DFT results

[DFT-r2SCAN] Si₇C [#121], neutral Si vacancy (VSi) (site 2 of 3), 32-site supercell, μ_Si at the Si-rich limit (remark: doubtful): E_form = 3.53 eV
[DFT-HSE06] Cd₃SeTe₂ [#9], substitutional Sb on the Se site (SbSe), 1-in-6 replacement: calculated width of the largest electronic gap close to EF = 1.069 eV, calculated E_LUMO − E_HOMO = 0.000 eV
[DFT-HSE06] Fe₂Co [#164], (101̄0) slab, slab thickness = 6.9 Å: vacuum work function = 4.21 eV
[HSE06+D3(BJ)] NbW2S3Se3 [P3m1], Sb substituting for Nb, 1 in 4: energy of substitution = 4.86 eV